First-principles data

| Crystal | Case | Theory | Remark | Log10 of the uptake rate on Mo(110) over that on Si3N4 (250 °C) | Log10 of the uptake rate on Mo(110) over that on Si3N4 (400 °C) | Log10 of the uptake rate on Mo(110) over that on Si3N4 (550 °C) |
|---|---|---|---|---|---|---|
| bare Mo(110) versus amorphous Si3N4 with 4.3 NH2 and 4.3 NH per nm² | initial uptake of MoOF4 after the inhibitor bis(dimethylamino)dimethylsilane (100 Pa; a layer with a one-molecule gap in each cell wherever it stays), precursor at 10 Pa | transition-state theory on rev-vdW-DF2//r²SCAN+rVV10 (no better than guessing on published processes) | this method missed its lab check on sticking probabilities; first steps on ideal surfaces, not a film's selectivity; one patch of a glass that a learned potential made; the slab has a lower form; this approach missed its lab check on selectivity; uptake on Mo(110) is rough | 0.0 | 0.1 | 0.2 |